Computed values

At the DD-r2SCAN level, S on O's site next to interstitial Li in alpha-quartz SiO2 in P3221 (net spin 0 μB at charge +1 and 1 μB at charge 0) (remark: one charge is never the lowest (negative U); the pair isn't bound at some charges; such values missed their lab check) shows a relaxation energy (charge +1, from the geometry of charge 0) of 5.03 eV.
According to rev-vdW-DF2//r2SCAN+rVV10, the reaction O-H* + Ru(EtCp)(dmpd) → O-Ru(EtCp)* + Hdmpd (first ligand exchange; dmpd = 2,4-dimethylpentadienyl) on monoclinic HfO2(-111) with hydroxyl coverages of 2.3 OH/nm² (terminal) and 2.3 OH/nm² (bridging) (1.31 nm² cell) (remark: r2SCAN+rVV10 missed its lab check on barriers; the path ends above the lowest product, and the step's own rise may be far lower; the saddle may be that of another motion) has an overall barrier (largest rise from any state to a later one, desorption included) of 2.12 eV.
At the harmonic transition-state theory on RPBE//rev-vdW-DF2 level, the surface reaction MoO2Br2_ad → MoOBr2_ad + O_ad on Si-terminated Mo3Si(110) in the presence of 14.8 coadsorbed H per nm² (1.35 nm² cell) (remark: the barrier may be too high, as the path starts above the reactants' lowest state; the layer rearranges into a higher form than its reference, and a lower one may exist; may be too fast, as any rise to the separated fragments isn't counted) shows a log10 of the reaction probability per collision from the gas (300 °C, if the layer doesn't block it) of -7.0.
According to PBEsol on HSE06 geometries, the iron–scandium complex (Fe_Ga–Sc_Ga) in GaN (charge 0, spin 5/2, about C1 symmetry, nucleus: Ga with 4 N at 1.93 to 1.96 Å, 3.24 Å from the atom with the most spin) has a quadrupole coupling eQVzz/h of ⁶⁹Ga of 4.44 MHz and a net spin on the atom (in its Voronoi cell) of 0.015 electrons.
At the PBEsol ΔSCF on r2SCAN+rVV10 geometries level, a C atom (in C9H17N2Zr; bonded to 3 H and N; one of 4 alike) of the adsorbed product of the step Si-H* + ZrCp(NMe2)3 → Si-Zr(C5H5)(NMe2)2* + HNMe2 on Si(100)-(2×1), with one H on each dimer atom (coverage 0.85 per nm²) (remark: not checked against measurements; the product may have lower forms) shows a core-level C 1s binding-energy shift (relative to C bonded to 3 H and N in gaseous ZrCp(NMe2)3) of -0.28 eV.
At the r2SCAN ΔSCF level, mercury substituting for magnesium (Hg_Mg) in MgO (charge 0, atom: Mg with 6 O at 1.98 to 2.12 Å, 4.3 Å from the defect) (remark: such values missed their lab check, which had only other elements; the frozen core may make Mg's shifts 10 to 20% too large) shows a core-level Mg 2p binding-energy shift (relative to the perfect crystal) of -0.25 eV, an initial-state part of the Mg 2p shift (relative to the perfect crystal) of -0.18 eV and a final-state (screening) part of the Mg 2p shift (relative to the perfect crystal) of -0.07 eV.
According to optB88-vdW on rev-vdW-DF2 geometries, an ordered monolayer of the phosphonic acid C8H19O3P (R-PO(OH)2 → RPO3* + H2, R = octyl) on clean iridium (111) surface (4.49 molecules per nm², 2 per cell) (remark: not checked against measurements; a thicker slab probably binds a little more strongly) has a reaction energy per molecule (from the uncoated surface and the gas, negative if favourable) of -1.83 eV.
At the r2SCAN+rVV10 level, the reaction Ga(C2H5)3(g) → Ga(C2H5)2* + C2H5* (dissociative adsorption) at the two atoms of one dimer (bare Ge and bare Ge) on otherwise H-passivated Ge(001)-2×1 surface (2.56 nm² cell) shows a length of the new Ga-Ge bond in the product of 2.44 Å and a length of the new C-Ge bond in the product of 1.98 Å.
According to r2SCAN, the calcium–zinc complex (Ca_Al–Zn_Al) in sapphire (Al2O3) (in its lowest form at each charge) (remark: the pair may not be bound; not checked against measurements) has a relaxation volume (charge -2, Fermi level at the valence band top) of 19.5 Å³, a relaxation volume (charge -2, Fermi level at the conduction band bottom) of 3.6 Å³, a slope of the formation energy with tensile biaxial strain in the (001) plane (charge -2, Fermi level at the valence band top) of -710 meV/%, a slope of the formation energy with tensile strain under uniaxial stress along [100] (charge -2, Fermi level at the valence band top, minimum over orientations) of -267 meV/% and a slope of the formation energy with tensile strain under uniaxial stress along [100] (charge -2, Fermi level at the valence band top, maximum over orientations) of -231 meV/%.
At the HSE06 on r2SCAN geometries level, an O atom (bonded to 3 In and 1 Zn; 3.81 Å from the defect) at an O vacancy with one H 3.5 Å away (charge -1; as H on metal; the missing O was bonded to 1 Ga and 3 Zn; the metals nearest to the vacant site are Zn at 1.5 Å, Ga at 1.7 Å, Zn at 2.0 Å, In at 3.3 Å and Ga at 3.5 Å) in amorphous In-Ga-Zn oxide (In:Ga:Zn = 3:2:1) (remark: such values missed their lab check; a learned potential made the glass; metals trap two of the electrons, and in HSE06 such forms are almost never as stable as charge +1) shows a quadrupole coupling C_Q of ¹⁷O of 3.58 MHz.
At the DD-r2SCAN level, a substitutional chlorine dopant (Cl_C) in cubic diamond (C) (net spin 3 μB at charge 0 and 2 μB at charge -1) (remark: the spin is unsure; such barriers missed their lab check, and real ones can be far lower) shows a Marcus capture barrier (electron capture at charge 0) of 0.48 eV.
At the HSE06 band edges on the r2SCAN+rVV10 line-up level, a shorted capacitor of tetragonal (P4mm) PbZr0.5Ti0.5O3 (001) between Al(001) electrodes (16 cation planes thick, ending in (Zr,Ti)O2 below and PbO above, ordered alloy, fcc Al strained to fit the film, abrupt single-domain model, polarized away from the top interface) (remark: this method missed its lab check) shows an electron barrier (interface that the polarization points away from) of 1.50 eV, an electron barrier (interface that the polarization points toward) of 0.93 eV, a hole barrier (interface that the polarization points away from) of 2.04 eV and a hole barrier (interface that the polarization points toward) of 2.60 eV.
At the rev-vdW-DF2 level, the elementary step HCOOH* → CHOH* + O* on (CH3)3CN-covered Mo(110) with 1.7 preadsorbed (CH3)3CN per nm² (1.75 nm² cell) shows a O-C distance in the transition state (breaking bond) of 1.93 Å, a magnitude of the transition state's imaginary frequency (rigid slab) of 330 cm-1, a net Bader charge on the adsorbate in the transition state of -1.17 e and a zero-point correction to the forward barrier of -0.05 eV.
According to r2SCAN, the zinc–zinc complex (Zn_Ga–Zn_Ga) in β-Ga2O3 (in its lowest form at each charge) (remark: the pair may not be bound; its two charges lie on unlike sites or axes; not checked against measurements) has a transition level above valence band (-1/-2) of 0.99 eV, a pressure coefficient of the transition level's height above the valence band (-1/-2) of 1 meV/GPa and a pressure coefficient of the transition level's depth below the conduction band (-1/-2) of 44 meV/GPa.
According to rev-vdW-DF2, zirconium incorporated at one Al lattice site 4.0 Å beneath the Al3Ti(110) surface (Al-terminated) (remark: this method missed its lab check on pure metals) has a substitution energy (Zr taken from solid Zr, Al returned to solid Al) of 0.42 eV.
At the r2SCAN level, the aluminum–chlorine complex (Al_Zr–Cl_O) in m-ZrO2 (charge 0, on the O site with 3 Zr at 2.05 to 2.16 Å) (remark: such values missed their lab check) shows an initial-state O 1s binding-energy shift from the perfect crystal (one atom 5.4 Å from the defect's centre) of 0.22 eV.